Calculated properties

compound; symmetry; system; theory; specific surface energy [J/m2]
(10-10)-oriented trigonal LiSc3Ru2 surface; P-3m1; -; DFT-r2SCAN; 1.40
(112)-oriented monoclinic Fe8Co3 surface; C2/m; -; DFT-r2SCAN; 2.66
(001)-oriented monoclinic K2RuCl6 surface; C2/m; -; DFT-r2SCAN; 0.09
dimorphite (As4S3); -; (100) slab; r2SCAN+rVV10; 0.16